Simulation summary

Crystal, Case, Theory, Remark, "Relaxation volume (charge +1, Fermi level at the valence band top) [Å³]", "Relaxation volume (charge +1, Fermi level at the conduction band bottom) [Å³]", "Slope of the formation energy with tensile biaxial strain in the (001) plane (charge +1, Fermi level at the valence band top) [meV/%]", "Slope of the formation energy with tensile strain under uniaxial stress along [100] (charge +1, Fermi level at the valence band top) [meV/%]"
m-HfO2, "V(O)-Sc(Hf) associate, minimum-energy configuration at every charge state", r2SCAN, not checked against measurements, -0.9, -0.1, 23, 17